First-principles data

## the gas-phase dissociation CaH → Ca + H
CCSD(T)//ωB97X-D3(BJ) results
remark: not checked against measurements
bond dissociation energy (BDE) at 0 K: 1.64 eV

## cleavage of the RhHF–H bond in gas-phase RhH2F
ωB97M-V//ωB97X-D3(BJ) results
remark: not checked against measurements; a species has a lower, rearranged form
bond dissociation energy (BDE) at 0 K: 2.69 eV

## cleavage of the AlH2(OH2)–H bond in gas-phase AlH3(OH2)
PBE0-D3(BJ)//ωB97X-D3(BJ) results
remark: not checked against measurements
bond dissociation energy (BDE) at 0 K: 3.51 eV

## the gas-phase dissociation AsH2(SMe) → AsH2 + SMe
PBE0-D3(BJ)//ωB97X-D3(BJ) results
remark: not checked against measurements
bond dissociation energy (BDE) at 0 K: 2.45 eV